rev-vdW-DF2 predicts that monoclinic Y2LiTeBr5 (Pm) has an average volume per atom of 28 Å^3/atom. r2SCAN predicts that hexagonal Pt3Ir3Ca2B4 (P6/mmm) has an average volume per atom of 14 Å^3/atom. r2SCAN predicts that Pd3Hg3Pb4 (Im-3m) has an average volume per atom of 24 Å^3/atom. r2SCAN+U predicts that trigonal Cr3O8 (P-3) has an average volume per atom of 14 Å^3/atom.